Computed values

Formula, Symmetry, Method, Remark, Density of states within about 0.2 eV of the Fermi level [states/eV per atom], Spin polarisation near the Fermi level [%], Largest spin moment on one atom [μB]
V4Fe5Ge, P4/mmm, MS-B86bl, doubtful, 0.752, 42.81, 2.062